Simulation summary

Formula, Symmetry, System, Theory, Remark, Result
beta-Si3N4, -, "Cr atom occupying a Si lattice site (Cr_Si), 1×10^20 uncharged defects per cm³, each with 2 unpaired electrons", HSE06 (partly with r2SCAN force constants) + T-matrix and Boltzmann transport, the same calculation in r2SCAN missed its lab check; leaves out scattering by the defect's spin or reorientation; this method makes the pure crystal's conductivity far too high, 300 K lattice thermal conductivity k⊥c 84.2 W/m·K; phonon thermal conductivity parallel to the c-axis at T = 300 K 156 W/m·K
hydrogenated amorphous silicon carbide (SiC:H) with 42% H (modelled as Si40C44H60), -, "reaction Si-Si + H2O → Si-OH + H-Si of one molecule with one Si-Si bond, at one 2.4 Å bond picked as typical, with the attacked Si bonded to 1 H, 1 C and 2 Si, and the leaving Si to 3 C and 1 Si at angles of 89°, 111° and 119° to the bond", PBE0-D3(BJ) on r2SCAN+rVV10 geometries, "barely checked against measurements; the glass is a bond-switching model; probably about 0.2 eV too low, to judge by coupled cluster on molecules", relative TS energy ΔETS (w.r.t. the gas-phase reactant and guest-free glass) 2.80 eV; activation energy Ea from the lowest-energy pre-reaction state at the bond 3.24 eV
BN, F-43m, "vacancy of B, charge -1, spin 1, about Cs symmetry, nucleus: B with 4 N at 1.51 to 1.58 Å, 1.51 Å from the atom with the most spin, mean of 2 alike", HSE06 hybrid DFT, in a test radical the isotropic part was over 25% off the all-electron value, a_iso(¹¹B) -9.28 MHz; axial part b of the boron-11 hyperfine tensor (where A∥ = a + 2b) 1.32 MHz
amorphous In-Ga-Zn oxide (In:Ga:Zn = 1:1:2), -, "In atom (bonded to 4 O; to 5 O without the defect; 2.91 Å from the defect) at an O vacancy (charge 0; the missing O was bonded to 3 In and 1 Zn; nearest metals In at 1.8 Å, Zn at 1.8 Å, In at 2.2 Å, In at 2.9 Å and Zn at 3.7 Å)", r2SCAN meta-GGA, not checked against measurements; a learned potential made the glass; with the core hole its sign may differ, initial-state In 1s core-level shift (CLS) from the mean In binding energy in the defect-free film 0.85 eV; initial-state In 1s core-level shift (CLS) from the same atom's binding energy in the pristine structure 0.45 eV
H⁻ + SbH⁺ ion-pair channel of gas-phase SbH2 under electron impact, -, -, ωB97M-V//ωB97X-D3(BJ), not checked against measurements, reaction threshold energy from thermochemistry at 0 K 10.44 eV
InGaZnO4 (R3m) with Zr on 6.25% of the In sites (7.7×10²⁰ cm⁻³), -, "crystal with Ga and Zn in separate layers, periodic array of neutral dopants, at the undoped r2SCAN lattice, no spin-orbit coupling", r2SCAN meta-GGA, the same calculation in HSE06 missed its lab check, εF − εv 2.761 eV; blue shift of the absorption edge 1.020 eV; m*_opt (electrons) 0.394 mₑ; Drude plasma frequency 1.64 eV
"amorphous mixed oxide of indium, gallium and zinc in the atomic proportions 5:1:6", -, "O atom (bonded to 1 In, 1 Ga and 2 Zn; 2.74 Å from the defect) at an O vacancy (charge 0; the missing O was bonded to 2 In and 2 Zn; nearest metals Zn at 1.7 Å, In at 1.8 Å, In at 2.0 Å, Zn at 2.4 Å and Zn at 3.1 Å)", r2SCAN meta-GGA, not checked against measurements; a learned potential made the glass; with the core hole its sign may differ, initial-state O 1s core-level shift (CLS) from the mean O binding energy in the defect-free film 0.39 eV; initial-state O 1s core-level shift (CLS) from the same atom's binding energy in the pristine structure 0.00 eV
InGaZnO4, P2/m, "Al on Ga's site next to interstitial F, Ga and Zn ordered in rows, charge -1, atom: F with 1 Al at 1.82 Å, 2 Zn at 2.00 Å and 2 O at 2.27 Å, part of the defect", r2SCAN ΔSCF, "such values missed their lab check, which had only other elements", F 1s core-level binding energy shift relative to substitutional F on the O site in charge state +1 -1.82 eV; F 1s initial-state CLS vs. F_O (q = +1) -2.43 eV; final-state contribution to the F 1s core-level shift relative to F on the O site in charge state +1 0.61 eV
O interstitial in amorphous In-Ga-O (In:Ga = 2:1), -, "charge 0, as a peroxide ion, with O bonded to Ga at 1.98 Å, In at 2.30 Å, In at 2.32 Å, and O bonded to Ga at 2.13 Å, In at 2.13 Å", r2SCAN meta-GGA, a learned potential made the glass, "distance between the two bonded oxygen atoms 1.469 Å; highest local vibrational mode frequency of the defect (harmonic, frozen host) 886 cm^-1; mean Bader charge on those oxygen atoms -0.71 e"
otherwise H-covered Si(111), -, "band of the umbrella of GeH3 bonded to Si (one mode per cell) at the reacting site after the step GeH4(g) → GeH3* + H* (at two neighbouring top atoms (bare Si and bare Si)), 1.2 nm² cell", DFT (PBEsol), the product may have lower forms, harmonic frequency 734 cm^-1
the gas-phase dissociative ionization e⁻ + CrOF4 → CrOF3⁺ + F + 2 e⁻, -, -, r2SCAN-D4//ωB97X-D3(BJ), not checked against measurements, reaction threshold energy from thermochemistry at 0 K 13.17 eV
gas-phase reaction Si(CH3)3(N(CH3)2) → Si(CH3)3(N(CH2)(CH3)) + H, -, -, a collision-limit estimate on ωB97M-V//PBE0-D3(BJ) with Lindemann falloff, not checked against measurements, "log10(k_max / s⁻¹) at 300 °C in 100 Pa N2, with k_max an upper bound on the rate constant -16.8"
reaction of WOCl4 with HCOOH to form WO(HCOO)Cl3 and HCl in the gas phase, -, -, r2SCAN-D4//ωB97X-D3(BJ), the same calculation in ωB97M-V missed its lab check on transition metals' reaction enthalpies, ΔrH(298 K) -5.0 kJ mol⁻¹
Ni2Al3, P-3m1, "Co on Al's site, the 1a Al site", DFT (PBEsol), -, "μ_Co of the defect atom (local, > 0 if aligned with the cell moment) 1.63 μ_B"
"polar orthorhombic (Pca21) ZrO2 with La on 6.25% of the cation sites, Ga on 6.25% of the cation sites and compensating vacancies on 3.12% of the O sites", -, "stress-free, one quasi-random Zr28La2Ga2O62 cell", r2SCAN+rVV10, the polar phase is strongly distorted, cell volume normalised by the number of cation sites 34.43 Å³; mean polar shift of the anions from ideal fluorite positions 0.171 Å
the reaction CH3NH2* → CH2NH2* + H* on Si-terminated tetragonal MoSi2(112), -, -, optB88-vdW//rev-vdW-DF2, "the same calculation in rev-vdW-DF2 missed its lab check; the barrier may be too low, as DFT didn't follow the whole path", barrier height from the adsorbed reactant to the transition state 1.67 eV; apparent activation energy relative to the gas-phase reactant 0.42 eV
"yttrium-doped HfO2 in the polar Pca2_1 phase, Y on 6.25% of cation sites with compensating V_O on 1.56% of O sites", -, "(001) film, -3% biaxial strain, one Hf30Y2O63 SQS", r2SCAN+rVV10, -, ρ 10.552 g/cc; effective polar phonon frequency 329 cm^-1
gaseous OsOCl3, -, name: trichlorooxoosmium, ωB97M-V//ωB97X-D3(BJ), -, Os 5d character of the orbital vacated on vertical ionization 56 %; Cl 3p character of the orbital vacated on vertical ionization 39 %; RMS radius of the orbital vacated by vertical ionization 1.8 Å
pristine Ta(110), -, "ordered monolayer of the carboxylic acid C13H26O2 (R-COOH → RCOO* + ½ H2, R = dodecyl), surface density 4.35 molecules per nm², 1 in each cell", r2SCAN+rVV10 on rev-vdW-DF2 geometries, "this kind of calculation missed its lab check; such changes were mostly too negative; a carboxylate has bent over, and binds through its carbon too", work function shift ΔΦ on coating -1.83 eV
the gas-phase dissociative ionization e⁻ + Ir(SiH3)(CO) → Ir(CO)⁺ + SiH3 + 2 e⁻, -, -, ωB97M-V//ωB97X-D3(BJ), "not checked against measurements; unsure, as CCSD(T) disagrees; includes a large, rough spin-orbit shift", reaction threshold energy from thermochemistry at 0 K 11.12 eV
Σ5 (310)[001] symmetric tilt GB in CsCl-type RuAl with Mn on Al sites, -, solute coverage 3.55 atoms/nm², r2SCAN + Landauer transport, this method missed its lab check on pure metals' clean boundaries; what a magnetic solute adds depends strongly on the functional; may not be converged, solute-induced increase in specific grain boundary resistance 0.1 fΩ m²; specific resistance (resistance × area) 2.49 fΩ m²; electron reflection coefficient R (mean) 76.5 %; Landauer G/A 0.3071 ×10¹⁵ S/m²
Hf2Si, I4/mcm, Si vacancy, r2SCAN meta-GGA, -, "ΔV_rel, 192-site supercell -3.6 Å³; shortest vacancy–Si distance 2.62 Å"
gas-phase reaction ZnH(OtBu) → ZnH + OtBu, -, -, PBE0-D3(BJ), -, "Zn-O bond distance to the departing ligand in the reactant complex 1.764 Å; overall Wiberg-Mayer bond order between the leaving ligand and the rest of the complex 0.38; inverse compliance constant of the breaking bond 342 N/m; Q_Bader(L), L = leaving ligand, reactant geometry -0.64 e; De to unrelaxed fragments 375 kJ mol⁻¹"
bare W(110), -, "tricarbonyl(trimethylenemethane)ruthenium adsorbed on a full inhibitor layer of trimethoxy(propyl)silane (bound by Si(nPr)(OMe)3 → SiC5H13O2* + CH2O* + ½ H2; 2.0 per nm²), less one molecule per cell,, 1.48 nm² cell", transition-state theory on r2SCAN+rVV10, not checked against measurements; the adsorbed molecule has taken so much charge that it has all but reacted; the reference layer relaxed to a lower form; with estimated vibrations, Arrhenius desorption activation energy of the intact molecule at 250 °C 4.78 eV; log10 of the desorption prefactor of the molecularly adsorbed species in s⁻¹ at 250 °C 20.3; log10 of the rate coefficient for molecular desorption in s⁻¹ at 150 °C -36.7; log10 of the rate coefficient for molecular desorption in s⁻¹ at 250 °C -25.7; log10 of the rate coefficient for molecular desorption in s⁻¹ at 350 °C -18.4
gaseous OsF2, -, name: osmium difluoride, ωB97M-V//ωB97X-D3(BJ), -, Os 5d character of the orbital vacated on vertical ionization 100 %; RMS radius of the orbital vacated by vertical ionization 1.1 Å
alpha-quartz SiO2, P3221, "vacancy of Si, net spin 1 μB at charge -1 and 0 μB at charge -2, in a metastable form at charge -1", HISS, "one charge is never the lowest (negative U); from an extrapolated curve; such barriers missed their lab check, and real ones can be far lower", "classical hole trapping barrier from configuration-coordinate potential energy curves, defect charge -2 before capture 2.13 eV"
(0001) face of ruthenium with 25% of its hcp hollows filled by oxygen in a 2×2 superstructure, -, "N atom (bonded to 2 C and Si) of intact adsorbed SiMe3(NMe2), coverage = 0.99/nm2", r2SCAN+rVV10, -, shortest N–C bond length 1.46 Å; longest N–C bond length 1.47 Å; bond length d(N-Si) 1.79 Å; height above the topmost non-hydrogen atom of the adsorbate-free surface 1.7 Å
O-site N dopant in amorphous InGaZnO (In/Ga/Zn = 2/1/3), -, "O site with d(O–Ga) = 1.78 Å and d(O–Zn) = 1.88, 1.97 Å in the defect-free cell", HISS, "a learned potential made the glass; not checked against measurements, and a related check on crystals missed; a single hole may be bound too weakly; one site in one model", donor ionization energy (0/+) 1.15 eV; (-/0) charge transition level below the CBM 0.32 eV; (0/+) charge transition level above the VBM 2.00 eV; acceptor ionization energy (-/0) 2.83 eV
the reaction NHNH* → 2 NH* on Ir(211), -, -, rev-vdW-DF2, -, "N···N distance in the TS, breaking bond 2.13 Å; transition-state imaginary-mode wavenumber with immobile slab atoms, sign dropped 308 cm^-1; net Bader charge of the adsorbate at the transition state -0.79 e; ZPE correction to the forward barrier -0.10 eV"
gas-phase dissociative electron attachment e⁻ + SeH(NEtMe) → SeH + NEtMe⁻, -, -, B2GP-PLYP-D3(BJ)//ωB97X-D3(BJ), not checked against measurements, reaction threshold energy from thermochemistry at 0 K 1.41 eV
one Cu atom on free-standing pristine monolayer 1T-HfS2, -, -, r2SCAN+rVV10, this method missed its lab check, "binding energy at the most stable site, relative to the free atom (positive = bound) 2.89 eV; formation energy at the most stable site, referenced to bulk Cu 1.24 eV"
Al substituting for Sc at the asymmetric 35.4° grain boundary (1 -4 1)/(-11 -4 5) (Σ27) in L12 Al3Sc, -, "most stable configuration found, antisite areal density 3.76 nm⁻²", r2SCAN meta-GGA, not checked against measurements, "segregation energy averaged over the antisite atoms (from a substitutional site in bulk Al3Sc, negative = favourable) -1.20 eV"